DFT results

We ran RPBE ΔSCF on r2SCAN+rVV10 geometries on a C atom (bonded to 3 H and C; one of 3 alike) of gaseous triethylgallium (GaEt3) (single molecule in vacuum) (remark: its lab check passed, but lacked some of these elements) and found that its C 1s core ionization energy (vacuum-level reference, calibrated using one measured peak) is 290.27 eV and its XPS chemical shift of C 1s vs. C bonded to 4 H in CH₄(g) is -0.57 eV.

We ran r2SCAN+rVV10 on a vacuum-separated Hf₀.₅Zr₀.₅O₂ (100) slab containing 6 cation planes and constructed from the antipolar orthorhombic structure (space group Pbca) (indices in the a, b, c = 10.0, 5.2, 5.1 Å setting, Hf/Zr alternating plane by plane, after adsorption of 3 H₂O per side per 27 Å² cell) (remark: not checked against measurements) and found that its tensile surface stress along the 5.06 Å in-plane lattice vector (compression negative) is -1.30 N/m, its surface stress perpendicular to the 5.06 Å cell edge (tensile positive) is -1.50 N/m and its shear surface stress along the 5.06 Å cell edge (absolute value) is 0.19 N/m.

When a missing Se atom in free-standing puckered monolayer SnSe is calculated with r2SCAN+rVV10+SOC (remark: an unsure charge correction; such values missed their lab check), the (+1/+2) CTL above the VBM is 0.15 eV, the (+1/+2) CTL below the CBM is 1.15 eV, the CTL (+2/+1) w.r.t. vacuum is -4.49 eV, the (−2/0) CTL above the VBM is 0.99 eV, the (−2/0) CTL below the CBM is 0.31 eV and the CTL (0/-2) w.r.t. vacuum is -3.66 eV.

When Ni(tmeda)(C2H4)Cl adsorbed on Ni(111) (tmeda: tetramethylethylenediamine) is calculated with r2SCAN+rVV10//rev-vdW-DF2 (remark: the same calculation in rev-vdW-DF2 missed its lab check; some starts fell apart, so it may be short-lived), the formation energy with Ni(s), CH₄(g), NH₃(g), HCl(g) and H₂(g) as reference species is 5.72 eV.